Calculated properties

formula & system & functional & remark & result \\
\hline
dissociation of adsorbed SiCl2I2 into adsorbed SiClI2 and Cl on Si/Ti-terminated C54 TiSi2(131) (a < b < c setting) & - & optB88-vdW//rev-vdW-DF2 & the same calculation in rev-vdW-DF2 missed its lab check; it probably has a faster way to split & energy of the transition state relative to the gas-phase reactant -2.63 eV \\
cleavage reaction N2H4(a) → 2 NH2(a) on the NH-covered Ru(0001) facet (5.9 NH per square nanometre) & in-plane cell area 1.02 nm² & rev-vdW-DF2 & this method missed its lab check on clean surfaces' barriers; any barrier to entering the layer is left out & energy of the transition state relative to the gas-phase reactant -1.00 eV \\
reaction Rh(MeCp)(chd)* → Rh(chd)* + (MeCp)* on Rh(111) & chd: 1,3-cyclohexadiene & RPBE//rev-vdW-DF2 & the path may rise further; only an estimate, as no saddle converged & energy of the transition state relative to the gas-phase reactant 0.94 eV \\
O2* → 2 O* on the Si-terminated (112) surface of tetragonal MoSi2 with 12.1 preadsorbed O atoms per nm² & in-plane cell area 1.24 nm² & r2SCAN+rVV10//rev-vdW-DF2 & the same calculation in rev-vdW-DF2 missed its lab check on clean surfaces' barriers; the layer has a lower arrangement that the search missed; the surface itself rearranges; the layer rearranges into a higher form than its reference, and a lower one may exist; may include a further rebuilding of the surface; the path may rise further; any barrier to entering the layer is left out; only an estimate, as no saddle converged & energy of the transition state relative to the gas-phase reactant -2.26 eV \\
NH3(ads) → NH2(ads) + H(ads) on Ir(111) at a F precoverage of 7.8 nm⁻² & in-plane cell area 1.03 nm² & rev-vdW-DF2 & this method missed its lab check on clean surfaces' barriers; any barrier to entering the layer is left out & energy of the transition state relative to the gas-phase reactant -0.60 eV \\
reaction Mo((CH3)3CN)2(N(CH3)2)2* → Mo((CH3)3CN)2(CH3NCH2)(N(CH3)2)* + H* on Mo(110) precovered with 1.1 (CH3)3CN per nm² & in-plane cell area 1.75 nm² & rev-vdW-DF2 & this method missed its lab check on clean surfaces' barriers & energy of the transition state relative to the gas-phase reactant -3.88 eV; energy of the transition state less that on the clean surface, both relative to the gas 0.39 eV \\
the reaction Ni(CH2CHCH2)(Cp)* → Ni(CH2CHCH2)* + (Cp)* on Al/Ni-terminated NiAl(110) & - & RPBE//rev-vdW-DF2 & the saddle is mainly another motion than the bond's breaking & energy of the transition state relative to the gas-phase reactant 1.95 eV \\
the reaction Cu(acac)2* → Cu(acac)* + acac* on Al-terminated θ-CuAl2(001) precovered with 5.5 C2H5 per nm² & 1.83 nm² cell, acac: acetylacetonate & rev-vdW-DF2 & this method missed its lab check on clean surfaces' barriers; the surface itself rearranges; the layer rearranges into a higher form than its reference, and a lower one may exist; getting through the layer probably has a higher barrier & energy of the transition state relative to the gas-phase reactant -0.79 eV \\